Simulation summary

the reaction SiF2I2* → SiF2I* + I* on Si-terminated Mo5Si3(110) by RPBE//rev-vdW-DF2 => transition-state level on the energy profile, with the gas-phase reactant as zero 0.66 eV
the reaction CH3OH* → CH2OH* + H* on Mo(321) precovered with 1.8 acac per nm², 1.67 nm² cell, acac: acetylacetonate by rev-vdW-DF2 (remark: this method missed its lab check on clean surfaces' barriers; the layer has a lower arrangement that the search missed; any barrier to entering the layer is left out) => transition-state level on the energy profile, with the gas-phase reactant as zero -0.35 eV
surface reaction SiH₃N(CH₃)₂* → SiH₂N(CH₃)₂* + H* on CsCl-type RuSi (110), Ru/Si-terminated, carrying 12.3 F per nm² beforehand, in-plane cell area 0.97 nm² by rev-vdW-DF2 (remark: this method missed its lab check on clean surfaces' barriers; the layer has a lower arrangement that the search missed; the surface itself rearranges; counts from the reactant's rearranged layer; may include a further rebuilding of the surface; any barrier to entering the layer is left out) => transition-state level on the energy profile, with the gas-phase reactant as zero -0.97 eV
reaction AlH₃(N(CH₃)₃)* → AlH₃* + N(CH₃)₃* on Rh(111) precovered with 9.9 F per nm², in-plane cell area 1.01 nm² by rev-vdW-DF2 (remark: this method missed its lab check on clean surfaces' barriers; any barrier to entering the layer is left out) => transition-state level on the energy profile, with the gas-phase reactant as zero -1.31 eV
reaction SiH3N(CH3)2* → N(CH3)2* + SiH3* on Si-terminated PtSi(011) (axes b < a < c) precovered with 3.8 PF3 per nm², in-plane cell area 1.58 nm² by r²SCAN+rVV10//rev-vdW-DF2 (remark: the same calculation in rev-vdW-DF2 missed its lab check on clean surfaces' barriers; the barrier may be far too high, as the path may not begin at the reactant's lowest pose; counts from the reactant's rearranged layer; the top may be too high, as its layer is in a higher form than the reactant's; any barrier to entering the layer is left out) => transition-state level on the energy profile, with the gas-phase reactant as zero -0.58 eV
the reaction Ir(MeCp)(chd)* → Ir(MeCp)* + chd* on Ir(211) precovered with 7.7 O per nm², 1.82 nm² cell, chd: 1,3-cyclohexadiene by optB88-vdW//rev-vdW-DF2 (remark: the same calculation in rev-vdW-DF2 missed its lab check on clean surfaces' barriers; the barrier may be far too high, as the path may not begin at the reactant's lowest pose; any barrier to entering the layer is left out; DFT didn't follow the whole path) => transition-state level on the energy profile, with the gas-phase reactant as zero -1.69 eV
reaction Ru(PhEt)(chd)* → Ru(cyclo[C(CH2CH2)CHCHCHCHCH])(chd)* + H* on Ru(10-15) precovered with 5.9 NH per nm², 1.69 nm² cell, PhEt: ethylbenzene, chd: 1,3-cyclohexadiene by r²SCAN+rVV10//rev-vdW-DF2 (remark: the same calculation in rev-vdW-DF2 missed its lab check on clean surfaces' barriers; the layer rearranges into a higher form than its reference, and a lower one may exist; the search may have missed a lower arrangement of the layer) => transition-state level on the energy profile, with the gas-phase reactant as zero -2.49 eV, transition-state destabilisation relative to the clean surface, both energies referenced to the gas (positive = less stable) 3.22 eV
the reaction SiH3N(CH3)2* → N(CH3)2* + SiH3* on Si-terminated Mo3Si(110) precovered with 7.4 Br per nm², 1.35 nm² cell by RPBE//rev-vdW-DF2 => transition-state level on the energy profile, with the gas-phase reactant as zero 4.91 eV
cyclo[C(CH₃)(SiI₃)CHCHCHCH](ads) → MeCp(ads) + SiI₃(ads) on HfSi(210) with Si termination (b < c < a setting) by r²SCAN+rVV10//rev-vdW-DF2 (remark: the same calculation in rev-vdW-DF2 missed its lab check; it probably has a faster way to split; further bonds break past the saddle) => transition-state level on the energy profile, with the gas-phase reactant as zero -1.81 eV
TaF₅(a) → TaF₄(a) + F(a) on Al-terminated Al₃Ta(110) predosed to a coverage of 17.9 Ta atoms/nm², in-plane cell area 1.4 nm² by r²SCAN+rVV10//rev-vdW-DF2 (remark: the same calculation in rev-vdW-DF2 missed its lab check on clean surfaces' barriers) => transition-state level on the energy profile, with the gas-phase reactant as zero -5.21 eV, transition-state destabilisation relative to the clean surface, both energies referenced to the gas (positive = less stable) -2.78 eV
surface reaction SiH₂I₂* → SiH₂I* + I* on silicon-terminated tetragonal MoSi₂(112) precovered with 9.7 CO/nm², in-plane cell area 1.24 nm² by optB88-vdW//rev-vdW-DF2 (remark: the same calculation in rev-vdW-DF2 missed its lab check on clean surfaces' barriers; the layer has a lower arrangement that the search missed; the barrier may be too high, as the path starts above the reactants' lowest state; the surface itself rearranges; counts from the reactant's rearranged layer; the top may be too high, as its layer is in a higher form than the reactant's; may include a further rebuilding of the surface) => transition-state level on the energy profile, with the gas-phase reactant as zero 1.22 eV
the reaction Si3H8* → SiH3SiH2* + SiH3* on Si-terminated IrSi(011) (axes b < a < c) precovered with 4.4 PF3 per nm², 1.57 nm² cell by RPBE//rev-vdW-DF2 (remark: further bonds break past the saddle) => transition-state level on the energy profile, with the gas-phase reactant as zero 3.29 eV
Br transfer from adsorbed SiBrI₃ to the Si/Ti-terminated C54-TiSi₂(131) surface (unit cell with a < b < c) to give SiI₃* and Br* by RPBE//rev-vdW-DF2 (remark: it probably has a faster way to split; only an estimate, as no saddle converged; a reactant or product has no intact minimum) => transition-state level on the energy profile, with the gas-phase reactant as zero -1.04 eV
reaction Ni(CO)₄* → Ni(CO)₃* + CO* on the Al/Ni termination of NiAl(110) precovered by H at 10.7 per nm², in-plane cell area 0.94 nm² by r²SCAN+rVV10//rev-vdW-DF2 (remark: the same calculation in rev-vdW-DF2 missed its lab check on clean surfaces' barriers; the saddle has no imaginary mode on a rigid slab; the layer rearranges into a higher form than its reference, and a lower one may exist; any barrier to entering the layer is left out) => transition-state level on the energy profile, with the gas-phase reactant as zero -0.58 eV
SiH₂I₂(ad) → SiHI₂(ad) + H(ad) on Co/Si-terminated CoSi(100) precovered with 5.1 × 10¹⁴ I atoms/cm², in-plane cell area 1.17 nm² by r²SCAN+rVV10//rev-vdW-DF2 (remark: the same calculation in rev-vdW-DF2 missed its lab check on clean surfaces' barriers; the layer rearranges into a higher form than its reference, and a lower one may exist; the search may have missed a lower arrangement of the layer; any barrier to entering the layer is left out; the slab's lower magnetic state isn't used) => transition-state level on the energy profile, with the gas-phase reactant as zero -0.08 eV
AlCl₃(a) → AlCl₂(a) + Cl(a) on Al-terminated Al₃Ti(110) predosed to a coverage of 15.0 F atoms/nm², in-plane cell area 1.4 nm² by RPBE//rev-vdW-DF2 (remark: the saddle has no imaginary mode on a rigid slab; the surface itself rearranges; counts from the reactant's rearranged layer; may include a further rebuilding of the surface; any barrier to entering the layer is left out) => transition-state level on the energy profile, with the gas-phase reactant as zero 0.12 eV